DFT results

formula; space group; theory; remark; formation energy referenced to the R-3m phases of VZn3Ga3 and VCd3Ga3 [meV atom⁻¹]
VZnCd2Ga3; C2/m; r2SCAN meta-GGA; doubtful: the cell and its end members may not have kept one structure; 13.45
VZn2CdGa3; C2/m, No. 12; GAM; doubtful: the cell and its end members may not have kept one structure; 17.09